First-principles data

Compound, Symmetry, Case, Theory, Remark, Result
α″-Fe8N, -, "(101) surface plane, 12.4 Å thick film", HSE06 hybrid DFT, doubtful: it includes the strain energy of another functional's geometry, surface energy σ 2.25 J/m²
VS2N3Cl2, No. 2, "phosphorus-for-nitrogen substitution (P(N)) (next to 1 S and 1 V), P doping level: 16.7%", r2SCAN+D3(BJ), -, unit-cell edge length a 5.648 Å; b-axis lattice constant 7.842 Å; unit-cell edge length c 7.336 Å; average distance from the dopant site to its 2 nearest neighbors 2.142 Å; relative change in volume per atom 7.360 %
Bi2In3SbTe9, No. 8, "freestanding sheet, thickness of 2 layers", rVV10, -, ionisation energy 5.33 eV
ordered In0.2Ga0.6Al0.2Sb, No. 1, "neutral aluminum on the gallium site (Al(Ga)) (site 1 of 3), cell size N_atoms = 30", DFT (PBEsol), -, average outward displacement of the defect's nearest neighbors 0.012 Å; maximum atomic displacement in the host lattice 0.014 Å
ZnGa4As4S, No. 160, -, MACE-MPA-0 (machine-learned potential), -, C44 28.65 GPa; νH 0.285; polycrystalline longitudinal sound velocity 4.750 km s⁻¹; transverse wave speed cT in a polycrystalline solid 2.606 km s⁻¹; elastic Debye temperature θD 303.9 K
Sn2TeSe6, -, "neutral tellurium on the tin site (Te(Sn)) in a sheet, cell size N_atoms = 27", HSE06 hybrid DFT, doubtful, calculated largest gap near EF 1.107 eV; calculated E_LUMO − E_HOMO 1.107 eV
Mg2YIn3, Cmmm, "(100) surface, 4.5 Å film", DFT (PBEsol), -, WF 3.62 eV
NbGe, P213, -, PET-OMAD-S (machine-learned potential), -, volume 16.6 Å3/atom